Task: estimate the HSE result for tetragonal SnAg4Au4(110) surface (I4/mmm) (thickness t = 12.6 Å) (remark: doubtful).
Answer: density of states within about 0.2 eV of the Fermi level 0.220 states/eV per atom

Q: What does BEEF-vdW give for neutral antisite Al on the Au sublattice (AlAu) in rhombohedral Al6AuLa2Ge4 (R-3m) (52 atoms per supercell, pure elements as reference) (remark: doubtful: it includes the strain energy of another functional's geometry)?
A: The defect formation energy is 2.04 eV.

Task: estimate the r2SCAN+D4 result for a 2D form of monoclinic CaSb2F12 (C2) (2L).
Answer: cleavage energy 0.18 J/m²

Task: estimate the r²SCAN result for cubic ZnCuLaMg (F-43m).
Answer: lattice constant a 6.962 Å

Q: What does LDA give for In-site Cd (CdIn) in triclinic Ga5InSb6 (P1) (1-in-4 replacement) (remark: doubtful: it includes the strain energy of another functional's geometry)?
A: The substitution energy is 0.39 eV.

Q: What does GGA-PBEsol give for a neutral interstitial O atom (O_i) in monoclinic Y6AsSe5 (C2/m) (36-atom simulation cell)?
A: The density of states within about 0.4 eV of the Fermi level is 0.397 states/eV per atom.

Q: What does SevenNet-0 (machine-learned potential) give for tetragonal RhPt5Ce2B2 (I4/mmm)?
A: The volume is 16.7 Å³ per atom.

Task: estimate the r²SCAN result for monoclinic AlCu4WTi2(010) surface (P2_1/m) (thickness t = 8.3 Å).
Answer: surface energy 2.11 J/m²

Task: estimate the HISS result for monoclinic BiYLa2Te2 (C2).
Answer: density of states within about 0.4 eV of the Fermi level 0.436 states/eV per atom and energy of mixing from Y3BiTe2 and La3BiTe2 in the Immm structure 9.471 meV/atom

Q: What does HSE give for monoclinic Mo3W6Nb2(100) surface (C2/m) (thickness t = 14.2 Å)?
A: The density of states within about 0.2 eV of the Fermi level is 0.437 states/eV per atom.

Task: estimate the r2SCAN+D3(BJ)-ATM result for a neutral La vacancy (VLa) (next to 2 Pt, 1 S and 3 Se) in triclinic PtLa6Se3S2 (P-1) (36-atom simulation cell).
Answer: density of states within about 0.4 eV of the Fermi level 0.589 states/eV per atom

Q: What does optB86b-vdW give for tetragonal NiPtCo2Fe6 (P4mm)?
A: The density of states within about 0.4 eV of the Fermi level is 0.934 states/eV per atom, the spin polarisation near the Fermi level is -46.65 % and the largest spin moment on one atom is 2.843 μB.